Calculated properties

formula & space group & functional & Debye temperature (elastic) [K] \\
\hline
Ba2CaPbSe4 & P2/m & GGA-PBEsol & 222.4 \\
PtAg & P4/nmm & GGA-PBEsol & 259.1 \\
InAl2P2As & Imm2 & PET-OMat-S+D3(BJ) (machine-learned potential) & 374.8 \\
InCuBa & P$\bar{6}$m2 & GGA-PBEsol & 149.2 \\
Zn$_2$HgCdTe$_4$ & P$\bar{4}$m2 & GGA-PBEsol & 179.1 \\
RuCaSi$_2$ & P4/mmm & GGA-PBEsol & 461.0 \\
BiAuCsRb & Ama2 & GGA-PBEsol & 84.58 \\
Sr$_3$SeTe$_2$ & P$\bar{3}$m1 & GGA-PBEsol & 225.9 \\